DFT results

Formula & Space group & System & Method & Remark & Result \\
\hline
perovskite modification of PbZrO$_3$ & - & equilibrium R3c lattice, pseudocubic axes a, b, c from shortest to longest & LDA & the same calculation in PBEsol on the r2SCAN+rVV10 structure missed its lab check & electronic dielectric constant along a 6.28; high-frequency dielectric constant along b 6.29; ε^∞_cc 6.29 \\
W substituting for Ti at the (011) twin boundary in C54 TiSi2 & - & 3.53 solute atoms per nm², with a the shortest axis and c the longest & r2SCAN & the solute's site lies off the boundary plane & smallest distance between an tungsten atom and any silicon atom 2.50 Å; Bader charge of the W solute 0.12 e; extra boundary-normal displacement of the grains compared with the clean boundary (positive = expansion) -0.03 Å \\
In-Zn-O in the amorphous phase (In:Zn at. ratio 1:5) & - & Zn atom (bonded to 5 O; 3.84 Å from the defect) at an O vacancy holding two H (charge +2; as one H on metal and a hydroxyl; the missing O was bonded to 1 In and 3 Zn; nearest metals Zn at 1.9 Å, Zn at 2.2 Å, In at 2.3 Å, Zn at 2.8 Å and Zn at 3.1 Å) & r2SCAN & not checked against measurements; a learned potential made the glass; without the cell's charged background, about 0.2 eV higher per unit of positive charge; with the core hole its sign may differ & Zn 1s XPS binding energy shift (initial-state approximation) referenced to the mean of all Zn sites in the defect-free film -0.31 eV; Zn 1s binding energy shift in the initial-state approximation, relative to the same atom without the defect 0.10 eV \\
an N vacancy near the interface of SiO2 on Si3N4 & - & 3.1 Å into the amorphous Si3N4 from interface 1, at a site bonded to 3 Si & TASK & one site in one model; a metastable level in HSE06; the glass itself may hold the carrier; the same calculation in HSE06 missed its lab check & (+3/+2) charge transition level above the VBM of amorphous Si$_3$N$_4$ 0.05 eV \\
the reaction BBB* → B2* + B* on Rh(211) & - & - & RPBE//rev-vdW-DF2 & the surface itself rearranges; the saddle has no imaginary mode on a rigid slab & E$_{TS}$ − E$_{IS}$, with the adsorbed reactant as initial state 0.55 eV \\
rs-AlN with 25 cation% Ca and 25 cation% Ti & - & unstressed, disorder represented by a single Al$_{24}$Ca$_{12}$Ti$_{12}$N$_{48}$ quasirandom cell & HSE06 on r2SCAN+rVV10 geometries & not checked against measurements & valence band offset relative to the wurtzite phase (anion-aligned) -0.01 eV; ΔCBM vs. wurtzite, anion alignment -0.32 eV \\
a single Cu adatom on W(110), with half a layer of O in threefold hollows (2×1) & - & - & transition-state theory on RPBE with r2SCAN+rVV10's prefactor & the same calculation in r2SCAN+rVV10 missed its lab check on barriers & jump rate per path along the easiest diffusion direction at 25 °C 2e+07 s⁻¹; jump rate per path along the easiest diffusion direction at 100 °C 2.1e+08 s⁻¹; jump rate per path along the easiest diffusion direction at 250 °C 2.9e+09 s⁻¹; jump rate per path along the easiest diffusion direction at 400 °C 1.3e+10 s⁻¹ \\
chlorinated monoclinic HfO2(-111), with 9.2 Cl per nm² & - & reaction Hf(NH3)* + 4 Cl* → Hf vacancy + HfCl4(NH3)(g) at a top Hf atom (originally bonded to 4 O and 3 Cl), 1.31 nm² cell & r2SCAN+rVV10 & not checked against measurements; includes the strain of a crowded layer; may include a rearrangement of the surface & E$_{des}$(etch product) 1.98 eV \\
B-doped wurtzite AlN with B on 2.08% of cation sites & - & 0 GPa, one Al$_{47}$BN$_{48}$ quasirandom supercell, lowest of the unconstrained ferroelectric switching paths found, 48 formula units & HSE06 on r2SCAN+rVV10 geometries & not checked against measurements & transition-state energy for polarization switching, relative to the initial polar state 86.4 meV per formula unit \\
amorphous sp²-bonded BN & - & one Ar atom, at one cell's bottleneck, in a ring of 9 B and 9 N atoms, centred 2.13 Å from the nearest atom of the undisturbed glass, closest contact Ar to N 2.53 Å & r2SCAN on r2SCAN+rVV10 geometries & not checked against measurements; the glass is a bond-switching model; bonds of the glass change; counted from a lower form of the glass & bottleneck energy of the easiest diffusion path through the glass, relative to the most stable site 1.76 eV \\
replacement of H$_2$O by F⁻ in aqueous [MoF$_5$(H$_2$O)]²⁻ to form [MoF$_6$]³⁻ & - & - & ωB97M-V/SMD//B3LYP-D4 with 12 explicit outer waters & this method missed its lab check; the method's mean absolute error on like measurements is 1.8 log units & lg K for complex formation at 25 °C -0.7; standard Gibbs free energy of reaction at 25 °C 4.2 kJ/mol \\
CdF$_2$ (111) surface & - & reaction Cd* + 2 F* + 2 CH4(g) → Cd vacancy + Cd(CH3)2(g) + 2 HF(g) at a top Cd atom (originally bonded to 7 F), cell area 1.50 nm² & RPBE//r2SCAN+rVV10 & r2SCAN+rVV10 missed its lab check on which materials etch & overall reaction energy, normalized per atom removed 3.86 eV \\
polar orthorhombic (Pca21) ZrO$_2$ with Gd on 6.25% of the cation sites and compensating vacancies on 1.56% of the O sites & - & (111) layer biaxially strained by +2%, one Zr$_{30}$Gd$_2$O$_{63}$ quasirandom cell, no configurational averaging & HSE06 on r2SCAN+rVV10 geometries & not checked against measurements; 4f levels left out & computed E$_g$ (counting any defect levels) 5.08 eV \\
gas-phase dissociative ionization e⁻ + InMe3(NH3) → InMe2(NH3) + CH3⁺ + 2 e⁻ & - & - & CCSD(T)//ωB97X-D3(BJ) & not checked against measurements & 0 K thermochemical threshold energy 12.65 eV \\
interstitial O near the interface of SiO2 on Si(001) under 1.5% biaxial compression & - & depth 0.1 Å in Si (interface 1), bonded to 2 Si in charge state 0 and to 2 Si in charge state -2 & HSE06 & one site in one model; one charge is only metastable; this method missed its lab check; includes rebonding & mass-weighted distortion ΔQ (0/-2) 12.9 amu^½ Å \\
bare (110)-oriented molybdenum surface & - & surface Mo atom (bonded to 10 Mo, and to C of the adsorbate; level with the adsorbate-free surface's top heavy atom; one of 4 alike) beside intact adsorbed Ru(EtCp)2, surface coverage 0.89 nm⁻² & r2SCAN+rVV10 & partly dissociated, with a bond stretched by over 18% & minimum bond distance r$_{min}$(Mo–Mo) 2.68 Å; largest bonded Mo–Mo distance 3.15 Å; interatomic distance of the Mo-C bond (substrate to adsorbate) 2.38 Å \\
non-crystalline In–Ga–Zn oxide with [In]:[Ga]:[Zn] = 2:3:1 & - & Ga atom (with a share of the trapped electrons; neighbours O at 1.95, 1.98 and 2.02 Å; nearest metal In at 2.84 Å; 4.28 Å from the defect) at an O vacancy holding one H (charge -1; as H on metal; the missing O was bonded to 1 In and 2 Ga; nearest metals Ga at 1.6 Å, Ga at 2.2 Å, In at 2.5 Å, Ga at 2.7 Å and Ga at 3.5 Å) & r2SCAN & such values missed their lab check; a learned potential made the glass; it may ionize in a larger cell; metals trap two of the electrons, and in HSE06 such forms are almost never as stable as charge +1 & ⁷¹Ga C_Q -18.6 MHz; quadrupolar asymmetry parameter η$_Q$ 0.60 \\
F⁻ pathway for Si–N cleavage of the SiO_xN_y model cluster Si(OSiH$_3$)(NH$_2$)$_2$-NHSiH$_3$ in water & - & extra explicit waters: 3, etchant: 1 M, mechanism: associative & ωB97M-V/C-PCM//B3LYP-D4 & this method missed its lab check; the change with temperature is unreliable; ωB97M-V's Si-N barriers are far below those from measured etch rates & per-bond log10 TST rate (rate in s⁻¹) for 1 M etchant at T = 80 °C -0.5 \\
tricobalt boride & Pnma, No. 62 & - & r2SCAN+rVV10//rev-vdW-DF2 & not checked against measurements & ΔE$_f$ -0.14 eV per atom \\
a regular O atom near the interface of amorphous HfO2 on amorphous InGaZn4O7 & - & 1.8 Å into the amorphous InGaZn4O7 from interface 1, total charge +1, reaction: O-H → H on another O, sought towards the channel's middle & HISS + transition-state theory with a kT/h prefactor & one path at one site in one model; not checked against measurements & log₁₀ of the forward reaction rate (s⁻¹) including zero-point energy at 125 °C 9.7; log₁₀ of the forward reaction rate (s⁻¹) including zero-point energy at 400 °C 11.2 \\
CoCp2 adsorbed on bare RuAl(110) & - & coverage 1.00 per nm², intact & r2SCAN+rVV10 & partly dissociated, with a bond stretched by over 18%; at best metastable, as a reacted form is lower in r2SCAN+rVV10 & largest change in C-C bond length on adsorption 0.069 Å \\
In-Ga-O in the amorphous phase (In:Ga at. ratio 1:2) & - & O atom (bonded to 2 In and 2 Ga; 2.97 Å from the defect) at an O vacancy holding two H (charge +2; as one H on metal and a hydroxyl; the missing O was bonded to 4 Ga; nearest metals Ga at 1.8 Å, Ga at 2.0 Å, Ga at 2.2 Å, Ga at 2.2 Å and Ga at 3.3 Å) & r2SCAN & such values missed their lab check; a learned potential made the glass & C_Q (e²qQ/h) of ¹⁷O -1.77 MHz; quadrupolar asymmetry parameter η$_Q$ 0.62 \\
Ru (0001), bare & - & reaction C4H9S* + NH3 → BuSH + NH2* at a full inhibitor layer of butanethiol (bound by BuSH → C4H9S* + ½ H2; 5.7 per nm²), supercell area of 1.57 nm² & rev-vdW-DF2//r2SCAN+rVV10 & r2SCAN+rVV10 missed its lab check on layers' densities and losses & ΔE$_{rxn}$ (separated reactants → adsorbed products) 0.96 eV; reaction energy from the separated reactants to the separated products 1.71 eV; by-product desorption energy 0.75 eV \\
rock salt tantalum(IV) carbide & Fm$\bar{3}$m, No. 225 & substitutional B impurity at the C site ($\mathrm{B_{C}}$) & RPBE & not checked against measurements & isotropic elastic dipole (positive for lattice expansion) 3.6 eV \\
non-crystalline In–Ga–Zn oxide with [In]:[Ga]:[Zn] = 1:3:2 & - & Ga atom (bonded to 4 O; 2.38 Å from the defect) at interstitial H (charge -1; as a hydroxyl; nearest metals Ga at 2.4 Å, Ga at 2.4 Å, In at 2.6 Å, In at 2.6 Å and Ga at 3.0 Å) & HSE06 on r2SCAN geometries & such values missed their lab check; a learned potential made the glass; it may ionize in a larger cell; metals trap two of the electrons, and in HSE06 such forms are almost never as stable as charge +1 & ⁷¹Ga C_Q -16.3 MHz \\
GeHCl⁺ formation from gaseous GeH$_2$Cl⁺ by neutral loss of H & - & - & ωB97M-V//ωB97X-D3(BJ) & not checked against measurements & fragmentation energy at 0 K 3.26 eV \\
C & Fd-3m & in shear on (001) along [100], other stresses relaxed & r2SCAN & past the first instability in r2SCAN & stored elastic energy under 31.5% shear deformation 869.3 meV per atom; stored elastic energy under 35% shear deformation 1025.6 meV per atom; stored elastic energy under 38.5% shear deformation 1180.4 meV per atom; stored elastic energy under 42% shear deformation 1312.9 meV per atom \\
Cr(acac)3 adsorbed on α-cristobalite SiO2(101) with 4.9 single silanols per nm² & - & coverage 0.61 per nm², intact & HSE06-D3//r2SCAN+rVV10 & the same calculation in r2SCAN+rVV10 missed its lab check & adsorbate binding energy E$_b$ (more negative = stronger binding) -1.49 eV \\
an In vacancy near the interface of amorphous Al2O3 on bixbyite In2O3(001) & - & 3.7 Å into the bixbyite In2O3 from interface 1 & TASK & one site in one model; shallow levels aren't counted & thermodynamically stable charge state q at E$_F$ = E$_v$ of bixbyite In$_2$O$_3$ 1 e; charge state of lowest formation energy with E$_F$ at the CBM of In$_2$O$_3$ in the bixbyite structure -3 e \\
indium mononitride & P6$_3$mc, No. 186 & basal-plane full screw dislocation, Burgers vector 1/3⟨11-20⟩, line along ⟨11-20⟩, core structure: glide set, reconstructed with a double period, dipole array with cores 17 Å apart & LAK on r2SCAN geometries & the same calculation in r2SCAN missed its lab check; a filled level lies in the conduction band, which a lone core would probably empty & dislocation core energy difference from the r2SCAN lowest-energy core reconstruction 0.154 eV/Å \\
InPd$_2$ & Pnma, No. 62 & relaxed using the r2SCAN functional, b the shortest axis and c the longest & HSE06 + Boltzmann transport with a constant mean free path & the same calculation in r2SCAN missed its lab check; the mean Hall coefficient's sign depends on the scattering that is assumed; so anisotropic that a polycrystal's value can lie far from the mean & 295 K ordinary Hall coeff. (low field, B along a, − for electrons, + for holes) 0.951 ×10⁻¹⁰ m³/C; ordinary R$_H$ (B ∥ b, B → 0, 295 K) -2.84 ×10⁻¹⁰ m³/C; ordinary Hall resistivity per unit field ρ$_H$/B at 295 K for weak B along c (negative for electron-like conduction) 1.40 ×10⁻¹⁰ m³/C; ordinary Hall effect (OHE) coefficient averaged over orientations at 295 K (weak field, negative for electrons) -0.162 ×10⁻¹⁰ m³/C \\
non-crystalline In–Ga–Zn oxide with [In]:[Ga]:[Zn] = 1:1:4 & - & O atom (bonded to 4 Zn; 3.06 Å from the defect) at an O vacancy holding one H (charge +1; as H on metal; the missing O was bonded to 4 Zn; nearest metals Zn at 1.9 Å, Zn at 2.1 Å, Zn at 2.4 Å, Zn at 2.8 Å and Zn at 2.9 Å) & r2SCAN & not checked against measurements; a learned potential made the glass; without the cell's charged background, about 0.2 eV higher per unit of positive charge; with the core hole its sign may differ & O 1s XPS binding energy shift (initial-state approximation) referenced to the mean of all O sites in the defect-free film 0.04 eV; O 1s binding energy shift in the initial-state approximation, relative to the same atom without the defect -0.05 eV \\